formula & system & method & remark & result \\
\hline
interstitial H near the interface of Si3N4 on the polar faces of GaN & 2.7 Å into the amorphous Si3N4 from interface 1, the Ga face, (0001), of GaN against Si3N4, bonded to 1 N at charge +2, bonded to 1 Si at charge -1 & HSE06 & one site in one model; one charge is only metastable; the glass itself may hold the carrier; the defect moves or rebonds away from this site; this method missed its lab check; includes rebonding & vertical transition level relative to the valence band maximum of GaN, q = +2 → +1 1.34 eV; reorganization energy in the final charge state, q = +2 → +1 1.48 eV; total mass-weighted displacement, +2/+1 11.6 amu^½ Å \\
Ga-vacancy defect near the interface of a pseudomorphically strained Al$_{0.5}$Ga$_{0.5}$N epilayer on GaN(0001) & GaN side of interface 1, the Ga-face (0001) of GaN facing Al$_{0.5}$Ga$_{0.5}$N, 6.2 Å in, 4 N neighbours & HSE06 & one site in one model; the defect moves or rebonds away from this site; this method missed its lab check & vertical transition level relative to the valence band maximum of GaN, q = +4 → +3 1.24 eV; reorganization energy in the final charge state, q = +4 → +3 1.05 eV; vertical transition level relative to the valence band maximum of GaN, q = +3 → +4 -0.66 eV; reorganization energy in the final charge state, q = +3 → +4 0.84 eV; total mass-weighted displacement, +4/+3 2.0 amu^½ Å \\